Task: estimate the r2SCAN+rVV10 with HSE06 band edges result for orthorhombic Si2N2O(010) grown on tetragonal CaO2(001).
Answer: valence offset (film less substrate) -0.09 eV and conduction offset (film less substrate) 1.46 eV

Q: What does r2SCAN+rVV10 with HSE06 band edges give for cubic PbS(100) grown on tetragonal Ba3In2O6(001)?
A: The valence offset (film less substrate) is 2.27 eV.

Task: estimate the HSE06 hybrid DFT result for tetragonal AgGaS2(110) grown on tetragonal AgAlS2(110), fit 2 (remark: not checked against measurements).
Answer: valence offset (film less substrate) 0.31 eV and conduction offset (film less substrate) -0.60 eV

Task: estimate the r2SCAN+rVV10 with HSE06 band edges result for cubic GaAs(110) grown on cubic ZnGa2O4(110).
Answer: valence offset (film less substrate) 3.33 eV and conduction offset (film less substrate) 0.22 eV

Task: estimate the r2SCAN+rVV10 with HSE06 band edges result for tetragonal CdSnP2(101) grown on tetragonal CdSnAs2(101), fit 3 (remark: not checked against measurements).
Answer: valence offset (film less substrate) -0.46 eV and conduction offset (film less substrate) 0.54 eV

Task: estimate the r2SCAN+rVV10 with HSE06 band edges result for hexagonal WSe2(0001) grown on cubic CsAu(110).
Answer: valence offset (film less substrate) -0.95 eV and conduction offset (film less substrate) -0.60 eV

Q: What does HSE06 hybrid DFT give for P63mc BeO(10-10) on Fd-3m Si(100) (remark: this method missed its lab check)?
A: The valence offset (film less substrate) is -4.56 eV.

Task: estimate the r2SCAN+rVV10 with HSE06 band edges result for tetragonal SrS2(100) grown on cubic La2O3(110).
Answer: valence offset (film less substrate) 2.10 eV and conduction offset (film less substrate) -0.43 eV

Task: estimate the r2SCAN+rVV10 with HSE06 band edges result for SnSe(010) (Cmcm) grown on cubic AgSbF6(100).
Answer: valence offset (film less substrate) 2.68 eV and conduction offset (film less substrate) -0.17 eV

Q: What does r2SCAN+rVV10 with HSE06 band edges give for orthorhombic Ag3AsS4(110) grown on tetragonal HfO2(101)?
A: The valence offset (film less substrate) is 2.07 eV and the conduction offset (film less substrate) is -2.65 eV.

Task: estimate the r2SCAN+rVV10 with HSE06 band edges result for I41/amd HfSiO4(101) on I-42m Ag2ZnSnS4(103).
Answer: valence offset (film less substrate) -1.90 eV and conduction offset (film less substrate) 4.06 eV

Q: What does r2SCAN+rVV10 with HSE06 band edges give for P4mm BaTiO3(100) on Fm-3m CaS(100)?
A: The valence offset (film less substrate) is -1.70 eV and the conduction offset (film less substrate) is -1.82 eV.

Q: What does r2SCAN+rVV10 with HSE06 band edges give for tetragonal ZrSiO4(110) grown on orthorhombic Ca2Ge(100)?
A: The valence offset (film less substrate) is -5.58 eV and the conduction offset (film less substrate) is 0.21 eV.

Q: What does r2SCAN+rVV10 with HSE06 band edges give for cubic AlP(100) grown on tetragonal Ga2AsP(001) [zincblende (100)], fit 4 (remark: not checked against measurements)?
A: The valence offset (film less substrate) is -1.03 eV and the conduction offset (film less substrate) is -0.52 eV.

Q: What does r2SCAN+rVV10 with HSE06 band edges give for Pnma GeS(100) on R-3m KLaO2(0001)?
A: The valence offset (film less substrate) is -0.85 eV and the conduction offset (film less substrate) is -4.30 eV.

Task: estimate the r2SCAN+rVV10 with HSE06 band edges result for tetragonal SnO2(101) grown on hexagonal WS2(0001).
Answer: valence offset (film less substrate) -2.73 eV and conduction offset (film less substrate) -1.38 eV

Q: What does r2SCAN+rVV10 with HSE06 band edges give for I-42d SiO2(001) on Fm-3m NaCl(100)?
A: The valence offset (film less substrate) is -2.07 eV and the conduction offset (film less substrate) is -0.93 eV.

Task: estimate the r2SCAN+rVV10 with HSE06 band edges result for rhombohedral MgB9N(0001) grown on cubic MgAl2O4(111).
Answer: valence offset (film less substrate) 3.44 eV and conduction offset (film less substrate) -1.48 eV

Task: estimate the r2SCAN+rVV10 with HSE06 band edges result for I-42m Cu2WS4(001) on Pnma BaCO3(101).
Answer: valence offset (film less substrate) 0.19 eV and conduction offset (film less substrate) -3.77 eV

Q: What does r2SCAN+rVV10 with HSE06 band edges give for P4/nmm BaZrN2(001) on C2/m As2Te3(100)?
A: The valence offset (film less substrate) is 0.25 eV and the conduction offset (film less substrate) is 1.57 eV.

Q: What does r2SCAN+rVV10 with HSE06 band edges give for tetragonal MgGeAs2(110) grown on tetragonal AgInS2(110) (remark: not checked against measurements)?
A: The valence offset (film less substrate) is 0.67 eV and the conduction offset (film less substrate) is 0.73 eV.

Task: estimate the r2SCAN+rVV10 with HSE06 band edges result for tetragonal PrSF(001) grown on tetragonal ThOS(001) (remark: 4f levels left out).
Answer: valence offset (film less substrate) -0.38 eV and conduction offset (film less substrate) -0.15 eV

Q: What does r2SCAN+rVV10 with dielectric-dependent hybrid r2SCAN band edges give for tetragonal CuInS2(103) grown on tetragonal CuAlSe2(103), fit 4 (remark: not checked against measurements)?
A: The valence offset (film less substrate) is 0.14 eV and the conduction offset (film less substrate) is -1.26 eV.

Q: What does r2SCAN+rVV10 with HSE06 band edges give for cubic PbS(100) grown on orthorhombic BaTiO3(100)?
A: The valence offset (film less substrate) is 2.81 eV.